{"formula": "MnS4Y2", "sg": "Cmc21", "case": "As-for-S substitution (site 4 of 4), 1/16 substitution", "xc": "HSE06", "remark": "not the ground state", "substitutional energy [eV]": 3.01}
{"formula": "dinickel boride (Ni2B)", "sg": "I4/mcm", "case": "In-for-B substitution, 1/8 substitution", "xc": "SevenNet-l3i5 (machine-learned potential)", "substitutional energy [eV]": 3.38}
{"formula": "Ir3Nb", "sg": "Pm-3m", "case": "Fe-for-Nb substitution, 1/8 substitution", "xc": "r2SCAN", "substitutional energy [eV]": 2.28}
{"formula": "AlInO4Zn", "sg": "Cmcm", "xc": "evGW0@PBEsol", "computed largest gap near E_F [eV]": 3.551, "computed HOMO-LUMO energy gap ΔE_HL [eV]": 3.551}
{"formula": "AuO2Sr", "sg": "C2/m", "xc": "HSE06", "computed largest gap near E_F [eV]": 3.088, "computed HOMO-LUMO energy gap ΔE_HL [eV]": 3.088}
{"formula": "Cu4Nb5Si4", "sg": "I4/m", "case": "Ag-for-Cu substitution, 1/12 substitution", "xc": "HSE06", "substitutional energy [eV]": 1.04}
{"formula": "Cu2SiS3", "sg": "Cmc21", "xc": "r²SCAN+D4", "volume per atom [A^3/atom]": 17.2}
{"formula": "BiLaO3", "sg": "R-3", "case": "(10-11) face, 10.2 Å thin film", "xc": "SCAN", "electron affinity [eV]": 2.92}
{"formula": "TiMo3Se8", "sg": "P-6m2", "case": "neutral Ti interstitial, 36-atom cell", "xc": "LDA", "remark": "doubtful: the cells may differ in a second way, such as a distortion that only some of them made, so their differences needn't come from the stated change", "DOS within ~0.4 eV of E_F [states/eV per atom]": 0.386}
{"formula": "Fe3Ti2Zr", "sg": "P4/mmm", "case": "(110) face, 8.4 Å thin film", "xc": "BEEF-vdW", "electron work function [eV]": 4.42}
{"formula": "Ag3Au2La4", "sg": "P-3m1", "case": "(11-20) face, 10.2 Å thin film", "xc": "HSE06", "DOS within ~0.2 eV of E_F [states/eV per atom]": 0.807}
{"formula": "CrIn2MnO6", "sg": "P1", "xc": "PBEsol+DMFT", "largest screened d-shell local moment in the paramagnetic phase [Bohr magnetons]": 3.897, "largest unscreened (instantaneous) d-shell local moment [Bohr magnetons]": 3.968}
{"formula": "AlNOZn", "sg": "Pca21", "case": "(100) face, 5.5 Å thin film", "xc": "LDA", "remark": "doubtful: it includes the strain energy of another functional's geometry", "surface energy γ [J/m2]": 1.54}
{"formula": "Al3BGaInP6", "sg": "Cm", "xc": "r2SCAN", "ΔE_f [eV per atom]": -0.44}
{"formula": "CdMg2O5Zn2", "sg": "C2", "xc": "Hartree-Fock", "onset of the high-absorption region (α ≥ 10/μm) [eV]": 11.31, "spectral reflectance at 589 nm [%]": 3.955, "index of refraction n for 589 nm light": 1.496, "Im(ñ) at 589 nm": 0.000, "index of refraction n for 193 nm light": 1.549, "Im(ñ) at 193 nm": 0.000}
{"formula": "AgZnGaTe3", "sg": "Cm", "case": "(010) surface, 10.8 Å film", "xc": "HSE06", "⟨d_NN⟩ [Å]": 2.623, "film thickness (nucleus to nucleus) [Å]": 9.525, "minimum distance between any two atoms [Å]": 2.539}